Calculated properties

## In1 Na1 O7 P2 (C2, #5)
r²SCAN shifted to the HSE06 gap results
refractive index n for 589 nm light polarised at 27° to the c axis: 1.63
refractive index at 589 nm in a direction 39° from the a axis: 1.65
refractive index for 589 nm light polarised parallel to the b-axis: 1.65